Calculated properties

Within r2SCAN, the (211) surface of AlYLiB6 in No. 51 is found to have a vacuum work function of 3.83 eV.

Within r2SCAN, the (20-1) surface of ReZr8 in No. 12 is found to have a vacuum work function of 3.43 eV.

Within r2SCAN, the (112) surface of Zn9CaSi2 in No. 141 is found to have a vacuum work function of 4.32 eV.

Within r2SCAN, the (10-14) surface of La2Ca2Li12Te3 in No. 166 is found to have a vacuum work function of 2.84 eV.

The (101) surface of MoVH4 in No. 123 was studied in r2SCAN, where its vacuum work function equals 4.43 eV.

Within PBEsol, the (211) surface of Hg2Sc2O in No. 227 is found to have a vacuum work function of 3.27 eV.

The (100) surface of TaNiIr in Pnma (no spin) was studied in r2SCAN, where its vacuum work function equals 4.21 eV.

The (010) surface of Cr4AlB4 in Immm was studied in r2SCAN, where its vacuum work function equals 4.08 eV.

The (112) surface of SnRu4Sc3 in No. 123 was studied in r2SCAN, where its vacuum work function equals 4.31 eV.

Within r2SCAN, the (11-20) surface of MnCrV2Si in No. 160 is found to have a vacuum work function of 4.59 eV.

The (112) surface of W2TaB in No. 141 was studied in r2SCAN, where its vacuum work function equals 4.76 eV.

The (113) surface of ordered Ta0.5Nb0.5Zn2Ga in No. 123 was studied in r2SCAN, where its vacuum work function equals 4.38 eV.

The (110) surface of Ta2W3Si10 in I4/mmm was studied in r2SCAN, where its vacuum work function equals 4.18 eV.

The (10-12) surface of TiP-type HfAs was studied in r2SCAN, where its vacuum work function equals 3.54 eV.

The (111) surface of ordered Mg0.75Hg0.25 in No. 221 was studied in r2SCAN, where its vacuum work function equals 3.95 eV.

Within r2SCAN, the (112) surface of Re4VTa5 in No. 123 is found to have a vacuum work function of 4.07 eV.

The (0001) surface of Bi3Po2Te2 in No. 166 was studied in r2SCAN+D4, where its vacuum work function equals 4.05 eV.

Within PBEsol, the (10-10) surface of V4CAs3 in No. 194 is found to have a vacuum work function of 4.61 eV.

The (013) surface of Ir2Al3 in Immm was studied in r2SCAN, where its vacuum work function equals 4.44 eV.

Within r2SCAN, the (221) surface of uranium trisilicide (USi3) in No. 221 is found to have a vacuum work function of 3.82 eV.

Within r2SCAN, the (130) surface of ZnNiSc in No. 63 (non-spin-polarized) is found to have a vacuum work function of 3.75 eV.

Within PBEsol, the (310) surface of Ta4O in No. 12 is found to have a vacuum work function of 4.46 eV.

Within r2SCAN, the (102) surface of AlLa2O4 in No. 139 is found to have a vacuum work function of 2.60 eV.

Within r2SCAN, the (041) surface of CaRhIn2 in Cmcm is found to have a vacuum work function of 3.51 eV.

The (001) surface of NbTi4C3N2 in No. 139 was studied in r2SCAN, where its vacuum work function equals 2.86 eV.

The (110) surface of Zr6ReOs2 in I4/mcm was studied in r2SCAN, where its vacuum work function equals 3.14 eV.

Within r2SCAN, the (110) surface of Bi2MgCs4 in No. 140 is found to have a vacuum work function of 1.68 eV.

The (10-11) surface of Y2Tc3Ru in P63/mmc was studied in r2SCAN, where its vacuum work function equals 3.13 eV.

Within r2SCAN, the (210) surface of TaMgBa2O6 in No. 225 is found to have a vacuum work function of 5.24 eV.

The (001) surface of ditungsten boride (W2B) in No. 140 was studied in r2SCAN, where its vacuum work function equals 5.02 eV.

Within PBEsol, the (211) surface of OsRu3Si4 in No. 229 is found to have a vacuum work function of 4.87 eV.

The (411) surface of LiMg4Cd2Ga in I4/mcm was studied in r2SCAN, where its vacuum work function equals 3.68 eV.